Simulation summary

1. wurtzite ZnO (P63mc), Ag on Zn's site next to Li on Zn's site, charge -1, spin 1/2, about Cs symmetry: r2SCAN on HSE06 geometries net spin on all the Ag atoms 0.37 electrons, net spin on all the Li atoms 0.00 electrons, net spin on all the O atoms 0.59 electrons, net spin on all the Zn atoms 0.04 electrons